Calculated properties

When the reaction Co* + 2 HCl(g) + PMe3(g) → Co vacancy holding 2 H + CoCl2(PMe3)(g) at a top Co atom (originally bonded to 5 O) on CoO (100) surface, no adsorbates (1.42 nm² slab cell) is calculated with rev-vdW-DF2//r2SCAN+rVV10 (remark: not checked against measurements; a structure isn't fully relaxed; another spin state is close in energy; its electronic state is in doubt), the overall reaction energy per atom removed is -2.01 eV. When the reaction O-In(NMe2)2* + H2O → O-In(NMe2)(OH)* + HNMe2 (co-reactant's ligand exchange; following O-H* + In(NMe2)3 → O-In(NMe2)2* + HNMe2; the grafted In is bonded to one O and one OH of the surface) on hydroxylated rutile SnO$_2$(110) (4.7 terminal OH nm⁻², 4.7 bridging OH nm⁻²) (in-plane supercell area 1.29 nm²) is calculated with RPBE//r2SCAN+rVV10 (remark: not checked against measurements; sensitive to the slab's thickness; the starting fragment isn't quite the equation's), the adsorption energy before reaction (negative if bound) is -0.36 eV, the ΔE$_{rxn}$ from the separated reactants to the separated products is -0.57 eV, the overall reaction energy at the best site found, separated reactants to separated products is -0.52 eV, the reaction energy from separated reactants to adsorbed products, before desorption is -0.63 eV and the energy required to desorb the gaseous product is 0.07 eV. We ran r2SCAN with semicore states on an O atom (bonded to 3 In and 1 Zn at 2.03 to 2.40 Å) in amorphous mixed oxide of indium, gallium and zinc in the atomic proportions 2:1:2 (pristine, quenched model 7) (remark: such values missed their lab check; a learned potential made the glass) and found that its nuclear quadrupole coupling constant C_Q of ¹⁷O is 4.81 MHz. When the Li$_{\mathrm{Ga}}$-Li$_{\mathrm{i}}$ complex in β-Ga$_2$O$_3$ (charge 0, spin 1/2, on the Ga site with 4 O at a mean 1.84 Å, about C1 symmetry, nucleus: Li with 3 O at 1.79 to 1.95 Å, 1 Li at 2.24 Å and 1 Ga at 2.49 Å, part of the defect, 3.14 Å from the atom with the most spin) is calculated with r2SCAN on HSE06 geometries (remark: a lower, rearranged state exists; the sign means little, as η is near 1), the nuclear quadrupole coupling constant of lithium-7 is 0.33 MHz. We ran DD-PBE0 on HSE06 geometries on B on Si's site next to F on O's site in HfSiO4 (space group I41/amd) (charge -1, spin 1/2, about Cs symmetry, nucleus: O with 1 Si at 1.65 Å and 2 Hf at 2.10 to 2.11 Å, 2.66 Å from the atom with the most spin) (remark: this charge is never the stable one) and found that its a$_{iso}$(¹⁷O) is -65.1 MHz, its ¹⁷O anisotropic hfi parameter (A∥ − a)/2 is -7.28 MHz, its ¹⁷O nuclear quadrupole coupling e²Qq/h is -2.43 MHz and its spin density integrated over the atom's Voronoi cell is 0.057 electrons. We ran HSE06-D3(BJ) on r2SCAN+rVV10 geometries on a bilayer of PtSSe (Se-Pt-S from the bottom) on PtSe2 sliding from AbC AbC to AbC BcA stacking (sites lettered from the bottom, anions in capitals, strained to a common lattice) (remark: not checked against measurements) and found that its change in the potential step ΔV = V(vacuum above) − V(vacuum below) is -7.5 mV and its switchable out-of-plane polarization P_2D (half the absolute change in dipole per area) is 0.033 pC/m. When a Zn atom (bonded to 4 O; 3.41 Å from the defect) at interstitial H (charge -1; as a hydroxyl; nearest metals Zn at 2.2 Å, Zn at 2.5 Å, Zn at 2.6 Å, In at 2.8 Å and In at 2.9 Å) in amorphous indium zinc oxide with an atomic In:Zn ratio of 1:2 is calculated with LAK on r2SCAN geometries (remark: such values missed their lab check; a learned potential made the glass; it may ionize in a larger cell; metals trap two of the electrons, and in HSE06 such forms are almost never as stable as charge +1), the ⁶⁷Zn quadrupole coupling C_Q (eQV_zz/h) is 28.3 MHz. When an O atom (bonded to 2 In and 1 Zn; 2.95 Å from the defect) at interstitial H (charge +1; as a hydroxyl; nearest metals Zn at 2.5 Å, Zn at 2.5 Å, Zn at 2.5 Å, Zn at 2.6 Å and Zn at 2.8 Å) in amorphous mixed oxide of indium, gallium and zinc in the atomic proportions 5:1:6 is calculated with HSE06 on r2SCAN geometries (remark: such values missed their lab check; a learned potential made the glass; includes a lasting rearrangement of the glass; the sign means little, as η is near 1), the nuclear quadrupole coupling constant C_Q of ¹⁷O is -4.88 MHz.